Calculated properties

Compound & Space group & Case & Method & Remark & Result \\
\hline
amorphous In-Ga-Zn-O (In:Ga:Zn = 1:1:2) & - & In atom (with a share of the trapped electrons; neighbours O at 2.10, 2.19, 2.20 and 2.30 Å; nearest metal Zn at 2.87 Å; 1.86 Å from the defect) at an O vacancy (charge 0; the missing O was bonded to 1 In, 1 Ga and 2 Zn; nearest metals Zn at 1.8 Å, In at 1.9 Å, Zn at 1.9 Å, Ga at 2.5 Å and Zn at 3.4 Å) & r²SCAN ΔSCF & not checked against measurements; a learned potential made the glass & ΔBE(In 3d) relative to the In mean in the defect-free film -0.05 eV \\
amorphous In-Ga-Zn-O (In:Ga:Zn = 1:4:1) & - & In atom (neighbours O at 2.05, 2.11, 2.12, 2.16 and 2.19 Å; nearest metal Zn at 2.91 Å), defect-free, quenched sample 8 & LAK ΔSCF on r²SCAN geometries & not checked against measurements; a learned potential made the glass & ΔBE(In 3d) relative to the In mean in the defect-free film -0.38 eV \\
amorphous In-Ga-Zn-O (In:Ga:Zn = 2:1:2) & - & In atom (neighbours O at 2.11, 2.13, 2.18, 2.20 and 2.24 Å; H at 1.90 Å; nearest metal Zn at 2.84 Å; 1.9 Å from the defect) at two interstitial H from a split H2 (charge 0; as one H on metal and a hydroxyl; the metals nearest to either H are In at 1.9 Å, Zn at 2.4 Å, Zn at 2.4 Å, Zn at 2.5 Å and Zn at 2.5 Å) & HSE06 ΔSCF on r²SCAN geometries & not checked against measurements; a learned potential made the glass & ΔBE(In 3d) relative to the In mean in the defect-free film -0.47 eV \\
amorphous In2O3 & - & In atom (neighbours O at 2.13, 2.17, 2.19, 2.22 and 2.33 Å; H at 1.91 Å; nearest metal In at 3.25 Å; 1.91 Å from the defect) at an O vacancy holding one H (charge +1; as H on metal; the missing O was bonded to 4 In; nearest metals In at 2.1 Å, In at 2.1 Å, In at 2.4 Å, In at 2.5 Å and In at 3.5 Å) & r²SCAN ΔSCF & not checked against measurements; a learned potential made the glass; without the cell's charged background, about 0.2 eV higher per unit of positive charge & ΔBE(In 3d) relative to the In mean in the defect-free film 0.30 eV \\
amorphous In-Ga-Zn oxide (In:Ga:Zn = 3:2:1) & - & In atom (with a share of the trapped electrons; neighbours O at 2.17, 2.24, 2.26, 2.27 and 2.31 Å; nearest metal In at 3.09 Å; 1.74 Å from the defect) at an O vacancy (charge 0; the missing O was bonded to 2 In and 1 Ga; nearest metals In at 1.7 Å, In at 1.9 Å, Ga at 2.6 Å, Ga at 3.1 Å and Ga at 3.4 Å) & LAK ΔSCF on r²SCAN geometries & not checked against measurements; a learned potential made the glass & ΔBE(In 3d) relative to the In mean in the defect-free film -0.63 eV \\
zincblende cadmium(II) telluride & F-43m, #216 & In(Cd)-As(Te) associate, charge 0, atom: In with 1 As at 2.59 Å and 3 Te at 2.87 Å, part of the defect & r²SCAN ΔSCF & such values missed their lab check, which had only other elements & In 3d XPS chemical shift vs. In on the Cd site (q = +1) -0.58 eV; initial-state component of the In 3d XPS chemical shift, referenced to indium substituting for cadmium in the +1 charge state -0.58 eV; final-state contribution to the In 3d core-level shift relative to In on the Cd site in charge state +1 0.00 eV \\
amorphous In-Ga-Zn-O (In:Ga:Zn = 5:1:6) & - & In atom (with a share of the trapped electrons; neighbours O at 2.06, 2.17, 2.35 and 2.48 Å; nearest metal In at 2.73 Å; 4.89 Å from the defect) at interstitial H (charge -1; as a hydroxyl; nearest metals Zn at 2.6 Å, In at 2.7 Å, Ga at 2.8 Å, Zn at 2.8 Å and In at 2.8 Å) & LAK ΔSCF on r²SCAN geometries & not checked against measurements; a learned potential made the glass; it may ionize in a larger cell; metals trap two of the electrons, and in HSE06 such forms are almost never as stable as charge +1; without the cell's charged background, about 0.2 eV higher per unit of positive charge & ΔBE(In 3d) relative to the In mean in the defect-free film -0.55 eV \\
amorphous In-Ga-Zn-O (In:Ga:Zn = 2:1:3) & - & metal atom (of those within 4 Å) whose 1s level changes most at interstitial H (charge +1) & LAK ΔSCF on r²SCAN geometries & not checked against measurements; a learned potential made the glass; without the cell's charged background, about 0.2 eV higher per unit of positive charge; some sites include a lasting rearrangement of the glass & mean In 3d binding energy of the 6 sites bound to 5 O minus that of all In atoms in the defect-free film 0.29 eV; mean In 3d binding energy of the 5 sites bound to 6 O minus that of all In atoms in the defect-free film 0.04 eV \\
amorphous In-Ga oxide (In:Ga = 1:1) & - & In atom (with a share of the trapped electrons; neighbours O at 2.07, 2.14, 2.15 and 2.61 Å; nearest metal Ga at 2.65 Å; 1.69 Å from the defect) at an O vacancy with one H 3.2 Å away (charge -1; as H on metal; the missing O was bonded to 1 In and 2 Ga; the metals nearest to the vacant site are In at 1.7 Å, Ga at 1.7 Å, Ga at 2.2 Å, Ga at 2.6 Å and Ga at 3.5 Å) & HSE06 ΔSCF on r²SCAN geometries & not checked against measurements; a learned potential made the glass; metals trap two of the electrons, and in HSE06 such forms are almost never as stable as charge +1; includes a lasting rearrangement of the glass; without the cell's charged background, about 0.2 eV higher per unit of positive charge & ΔBE(In 3d) relative to the In mean in the defect-free film -0.35 eV \\
amorphous In-Ga-Zn oxide (In:Ga:Zn = 2:1:1) & - & metal with a share of the trapped electrons at interstitial H (charge -1; with two electrons trapped on metals) & LAK ΔSCF on r²SCAN geometries & not checked against measurements; a learned potential made the glass; without the cell's charged background, about 0.2 eV higher per unit of positive charge; most sites may ionize in a larger cell; some sites aren't minima in HSE06; most sites include a lasting rearrangement of the glass; most sites are probably less stable than at charge +1 & mean shift in In 3d core-electron binding energy (ΔCEBE) across 45 sites where the atom is indium, measured from that element's average in the defect-free film -0.41 eV; minimum In 3d core-level binding-energy shift over 45 In sites (relative to the In mean in the defect-free film) -1.00 eV; In 3d core-level shift (CLS) from the mean In 3d BE of the defect-free film, maximum across the 45 sites that are In 0.22 eV; mean In 3d binding energy of the 10 sites bound to 3 O minus that of all In atoms in the defect-free film -0.29 eV; mean In 3d binding energy of the 24 sites bound to 4 O minus that of all In atoms in the defect-free film -0.41 eV; mean In 3d binding energy of the 11 sites bound to 5 O minus that of all In atoms in the defect-free film -0.53 eV \\
amorphous InZnO_x (In/Zn = 1/1) & - & In atom (with a share of the trapped electrons; neighbours O at 2.10, 2.17, 2.24, 2.37 and 2.49 Å; nearest metal In at 3.07 Å; 1.82 Å from the defect) at an O vacancy with one H 2.2 Å away (charge -1; as H on metal; the missing O was bonded to 2 In and 1 Zn; the metals nearest to the vacant site are In at 1.6 Å, In at 1.8 Å, Zn at 2.3 Å, In at 3.2 Å and In at 3.3 Å) & r²SCAN ΔSCF & not checked against measurements; a learned potential made the glass; the structure isn't a minimum in HSE06; it may ionize in a larger cell; metals trap two of the electrons, and in HSE06 such forms are almost never as stable as charge +1; without the cell's charged background, about 0.2 eV higher per unit of positive charge & ΔBE(In 3d) relative to the In mean in the defect-free film -0.01 eV \\
amorphous In-Ga-Zn-O (In:Ga:Zn = 3:1:2) & - & In atom (with a share of the trapped electrons; neighbours O at 2.18, 2.24 and 2.33 Å; nearest metal Zn at 3.04 Å; 1.95 Å from the defect) at an O vacancy holding one H (charge -1; as H on metal; the missing O was bonded to 3 In; nearest metals In at 1.9 Å, In at 2.2 Å, In at 2.2 Å, Zn at 3.5 Å and Zn at 3.5 Å) & r²SCAN ΔSCF & not checked against measurements; a learned potential made the glass; it may ionize in a larger cell; metals trap two of the electrons, and in HSE06 such forms are almost never as stable as charge +1; includes a lasting rearrangement of the glass; without the cell's charged background, about 0.2 eV higher per unit of positive charge & ΔBE(In 3d) relative to the In mean in the defect-free film -0.82 eV \\
amorphous InGaO_x (In/Ga = 1/2) & - & In atom (with a share of the trapped electrons; neighbours O at 2.19, 2.19, 2.27, 2.36 and 2.40 Å; nearest metal Ga at 2.74 Å; 2.23 Å from the defect) at an O vacancy holding one H (charge -1; as H on metal; the missing O was bonded to 1 In and 2 Ga; nearest metals Ga at 1.7 Å, Ga at 1.9 Å, In at 2.2 Å, In at 3.2 Å and Ga at 3.5 Å) & r²SCAN ΔSCF & not checked against measurements; a learned potential made the glass; the structure isn't a minimum in HSE06; metals trap two of the electrons, and in HSE06 such forms are almost never as stable as charge +1; without the cell's charged background, about 0.2 eV higher per unit of positive charge & ΔBE(In 3d) relative to the In mean in the defect-free film -0.46 eV \\
amorphous In-Ga-Zn oxide (In:Ga:Zn = 10:1:1) & - & In atom (neighbours O at 2.08, 2.10, 2.17, 2.19 and 2.23 Å; nearest metal Zn at 3.15 Å; 2.33 Å from the defect) at an O vacancy (charge +2; the missing O was bonded to 2 In and 1 Zn; nearest metals Zn at 1.9 Å, In at 2.2 Å, In at 2.3 Å, In at 3.2 Å and In at 3.5 Å) & LAK ΔSCF on r²SCAN geometries & not checked against measurements; a learned potential made the glass; without the cell's charged background, about 0.2 eV higher per unit of positive charge & ΔBE(In 3d) relative to the In mean in the defect-free film 0.43 eV \\
amorphous In-Ga-Zn-O (In:Ga:Zn = 2:2:1) & - & metal with a share of the trapped electrons at interstitial H (charge -1; with two electrons trapped on metals) & HSE06 ΔSCF on r²SCAN geometries & not checked against measurements; a learned potential made the glass; without the cell's charged background, about 0.2 eV higher per unit of positive charge; some sites may ionize in a larger cell; some sites aren't minima in HSE06; some sites include a lasting rearrangement of the glass; most sites are probably less stable than at charge +1 & mean In 3d binding energy of the 19 sites bound to 4 O minus that of all In atoms in the defect-free film -0.45 eV \\
amorphous InZnO_x (In/Zn = 1/5) & - & metal with a share of the trapped electrons at an O vacancy (charge 0) & HSE06 ΔSCF on r²SCAN geometries & not checked against measurements; a learned potential made the glass; some sites may ionize in a larger cell; some sites include a lasting rearrangement of the glass & mean shift in In 3d core-electron binding energy (ΔCEBE) across 11 sites where the atom is indium, measured from that element's average in the defect-free film -0.33 eV; minimum In 3d core-level binding-energy shift over 11 In sites (relative to the In mean in the defect-free film) -1.18 eV; In 3d core-level shift (CLS) from the mean In 3d BE of the defect-free film, maximum across the 11 sites that are In 0.11 eV; In 3d XPS BE shift variability between sites where the probed atom is In (1 SD, n = 11) 0.36 eV; mean In 3d binding energy of the 5 sites bound to 3 O minus that of all In atoms in the defect-free film -0.16 eV; mean In 3d binding energy of the 5 sites bound to 4 O minus that of all In atoms in the defect-free film -0.48 eV \\